HfVAl2N2 (Amm2, no. 38) | RPA@r²SCAN (remark: doubtful: it includes the strain energy of another functional's geometry) | ΔHf -0.50 eV per atom
Mn4VFeSi2N2 (I422, no. 97) | DFT (PBEsol) (remark: doubtful) | net spin moment 0.25 Bohr magnetons per atom